First-principles data

compound & space group & case & theory & substitutional energy [eV] \\
\hline
intermetallic TaIr & Pmma & substitutional tungsten impurity at the tantalum site (W$_{\mathrm{Ta}}$) (site 1 of 2), 1 of 12 replaced & r²SCAN+rVV10 & 0.68 \\
La2Pd3AuSb4 & C222 & As substituting for Sb (site 2 of 3), 1 in 12 & hybrid DFT (HSE06) & -0.05 \\
Ti3AlC2 & P63/mmc & Sn substituting for Ti (3-fold site), 1 in 24 & hybrid DFT (HSE06) & 4.25 \\
intermetallic TaMo$_{3}$ & P4/nmm & substitutional titanium impurity at the tantalum site (Ti$_{\mathrm{Ta}}$), 1 of 8 replaced & DFT (r2SCAN) & -0.08 \\